Simulation summary

Fe8In (C2/m) by DFT (PBEsol) → electronic density of states near the Fermi level (within about 0.4 eV) 0.964 states/eV per atom, DOS spin polarization near E_F -2.89 %, maximum spin magnetic moment on a single atom 2.398 Bohr magnetons